Calculated properties

Calculations on the reaction Ru(cymene)(chd)* → Ru(cymene)* + chd* on Ru(0001) precovered with 3.8 NH per nm² (1.59 nm² cell, chd: 1,3-cyclohexadiene, cymene: p-cymene) with harmonic transition-state theory on optB88-vdW//rev-vdW-DF2 (remark: the same calculation in rev-vdW-DF2 missed its lab check on clean surfaces' barriers; the path may rise further; any barrier to entering the layer is left out; only an estimate, as no saddle converged; may be too fast, as any rise to the separated fragments isn't counted) yield a base-10 logarithm of the reaction probability per incident gas molecule at 300 °C, if not blocked by the layer of -5.7.

Calculations on the Cp loss from adsorbed molybdenocene dihydride, MoH2Cp2* → MoH2(Cp)* + (Cp)*, on O-precovered Mo(110) (11.4 O per nm²) (lateral cell area: 1.75 nm²) with harmonic transition-state theory on optB88-vdW//rev-vdW-DF2 (remark: the same calculation in rev-vdW-DF2 missed its lab check on clean surfaces' barriers; the layer has a lower arrangement that the search missed; the barrier may be far too high, as the path may not begin at the reactant's lowest pose; the saddle has no imaginary mode on a rigid slab; the layer rearranges into a higher form than its reference, and a lower one may exist; may be too fast, as any rise to the separated fragments isn't counted) yield a base-10 logarithm of the reaction probability per incident gas molecule at 300 °C, if not blocked by the layer of 0.0.